Compound; Symmetry; Theory; Remark; Result; experiment
C40 tungsten disilicide; -; M06-2X; -; calculated band gap 2.58 eV; WSi2 (hexagonal, P6222): band gap = 0.4 eV (film, from temperature dependence of resistivity, resistivity versus temperature)
CuAgAl2Te4; Ama2, no. 40; vdW-DF3-opt1; doubtful: it includes the strain energy of another functional's geometry; total energy with respect to the I-4-ordered phase 59.11 meV/atom; -